Calculated properties

Task: estimate the HSE06 (relaxed in HSE06) result for vacant O site in amorphous In–Ga–Zn oxide (In:Ga:Zn = 10:1:1) (177-atom supercell, sample 4) (remark: a learned potential made the glass; not checked against measurements; the RPA puts such levels lower in energy).
Answer: transition level below conduction band (+2/0, between each charge's most stable site) -0.59 eV

Task: estimate the HSE06 result for O vacancy in the vicinity of the a-In3GaZn2O8/a-Al2O3 interface (1.7 Å into the amorphous In3GaZn2O8 from interface 2, total charge +2, reaction: H in the O vacancy + H on a nearby anion → the vacancy + H2) (remark: one path at one site in one model; may include a change elsewhere in the stack; the products have a lower arrangement; not checked against measurements).
Answer: reverse barrier 0.06 eV and reaction energy (final less initial state) 1.35 eV